Simulation summary

WOCl4 on Si(111) whose top Si atoms each carry one H (adsorbed without dissociation, 0.87/nm²) was studied in r²SCAN+rVV10 (remark: the gap nearly closes, so it's sensitive to the cell and method), where its surface deformation energy equals 0.01 eV, its energy cost of distorting the adsorbate from its free geometry to its adsorbed geometry equals 0.01 eV, its interaction energy between the distorted adsorbate and distorted surface equals -0.46 eV, its E_c^nl contribution to E_ads equals -0.33 eV, its ΔZPE of adsorption equals 0.01 eV and its highest harmonic wavenumber of the adsorbate equals 1059 cm⁻¹.
RuO4 adsorbed on bare α-quartz SiO2(0001), closed by siloxane bridges (coverage 0.70 per nm², intact) was studied in r²SCAN+rVV10, where its surface deformation energy equals 0.00 eV, its energy cost of distorting the adsorbate from its free geometry to its adsorbed geometry equals 0.00 eV, its interaction energy between the distorted adsorbate and distorted surface equals -0.35 eV, its E_c^nl contribution to E_ads equals -0.21 eV, its ΔZPE of adsorption equals 0.01 eV and its highest harmonic wavenumber of the adsorbate equals 986 cm⁻¹.
Within r²SCAN+rVV10, AlMe2Cl adsorbed on hydroxylated α-Al2O3(0001), with 15.3 bridging OH per nm² (adsorbed without dissociation, 0.73/nm²) is found to have a surface deformation energy of 0.55 eV, an energy cost of distorting the adsorbate from its free geometry to its adsorbed geometry of 0.86 eV, an interaction energy between the distorted adsorbate and distorted surface of -3.43 eV and an E_c^nl contribution to E_ads of -0.39 eV.
octafluorocyclobutane adsorbed on amorphous InGaZnO4 with 6.9 OH per nm² (adsorbed without dissociation, 0.86/nm²) was studied in r²SCAN+rVV10 (remark: one small patch, and a learned potential made the glass; the surface is metastable, as it has a lower form), where its surface deformation energy equals 0.01 eV, its energy cost of distorting the adsorbate from its free geometry to its adsorbed geometry equals 0.01 eV, its interaction energy between the distorted adsorbate and distorted surface equals -0.60 eV and its E_c^nl contribution to E_ads equals -0.33 eV.